Simulation summary

Compound & System & Method & Remark & Ga 1s BE shift (initial state only) vs. mean Ga BE of the defect-free film [eV] & Ga 1s BE shift (initial state only, same atom, defective minus pristine) [eV] \\
\hline
a-InGaZnO$_4$ obtained at a quenching rate of 270 K ps⁻¹ & Ga atom (bonded to 4 O; 3.15 Å from the defect) at an O vacancy holding one H (charge +1; as H on metal; the missing O was bonded to 1 In, 1 Ga and 1 Zn; nearest metals Ga at 1.8 Å, Zn at 1.9 Å, In at 2.2 Å, Zn at 3.2 Å and Ga at 3.2 Å) & r2SCAN meta-GGA & not checked against measurements; a learned potential made the glass; without the cell's charged background, about 0.2 eV higher per unit of positive charge; with the core hole its sign may differ & -0.25 & 0.01 \\